DFT results

Within r2SCAN, La₅Al₂ in Ibam is found to have a rigidity modulus of 13.5 GPa, a Young modulus of 36.3 GPa, a Poisson coefficient of 0.34, a ρ of 5.64 g/cm^3, an incompressibility K of 38.6 GPa and a universal anisotropy index A^U of 1.1.